When a Ga atom (bonded to 4 O at 1.82 to 1.94 Å) in InGaZnO4 in a low-density amorphous state at 4.75 g/cm³ (defect-free, melt-quenched sample 8) is calculated with r²SCAN with semicore states (remark: such values missed their lab check; a learned potential made the glass), the ⁷¹Ga NMR quadrupolar coupling parameter C_Q is -26.4 MHz.
We ran rev-vdW-DF2//r²SCAN+rVV10 on the reaction Ru(tmm)(CO)3 → Ru(tmm)(CO)2* + CO (Ru(tmm)(CO)3 = tricarbonyl(trimethylenemethane)ruthenium) at a full inhibitor layer of trimethoxy(phenyl)silane (bound by SiPh(OMe)3 + H* → SiC8H11O2* + CH4O; 2.1 per nm²) on amorphous SiO2 with 4.1×10¹⁴ OH/cm² (supercell area of 1.45 nm²) (remark: not checked against measurements; one patch of a glass that a learned potential made; the slab has a lower form) and found that its TS energy relative to separated reactants is 2.09 eV, its energy barrier with respect to the adsorbed state is 2.67 eV, its TS energy on the inhibited surface relative to that on the uninhibited surface, each at its best site is 1.01 eV, its ΔEr for forming the adsorbed products from the non-interacting reactants is 1.74 eV and its net reaction energy with reactants and products at infinite separation is 1.90 eV.